Simulation summary

HSE06 hybrid DFT run on Zr2RuRh in Amm2, No. 38 (remark: doubtful: the cell and its end members may not have kept one structure) finished: ZrRh–ZrRu mixing energy (Cmcm endmembers as reference) = -16.26 meV atom⁻¹